{"formula": "Cu₃Si", "sg": "I4/mmm", "xc": "DFT (r2SCAN)", "L*": 84, "a* value": 7, "CIELAB b*": 11, "CIELAB chroma C*": 13}
{"formula": "RuOF", "sg": "P41212", "xc": "DFT (r2SCAN)", "L*": 63, "a* value": -3, "CIELAB b*": -2, "CIELAB chroma C*": 4}